a single Cu adatom on Ru(0001) with Pb in a quarter of its top layer by GGA-PBEsol (remark: the added element's arrangement is assumed) => distance to the nearest Ru atom (at the easiest hop's saddle) 2.33 Å, height above the clean surface's outermost atom (at the easiest hop's saddle) 1.31 Å, Bader charge (at the easiest hop's saddle) 0.02 e, magnitude of its Hirshfeld spin moment (at the easiest hop's saddle) 0.00 μB